Simulation summary

N_O + F near the interface of amorphous SiO2 on amorphous InGaZnO4, a-InGaZnO4 side of interface 1, d = 3.0 Å by DFT (r2SCAN) (remark: one site in one model; a metastable level in HSE06; the glass itself may hold the carrier; its depth differs with its charge; the same calculation in HSE06 missed its lab check) -> (-1/-2) charge transition level above the a-InGaZnO4 VBM 1.17 eV
missing O atom with 2 F atoms added, near the boundary of amorphous Al2O3 on amorphous InGaZnO4, a-InGaZnO4 side of interface 1, d = 0.2 Å by hybrid DFT (HSE06) (remark: one site in one model; a metastable level; involves a charge at which the stack's own anions bond to each other; this method missed its lab check) -> (+2/+1) charge transition level above the a-InGaZnO4 VBM 1.68 eV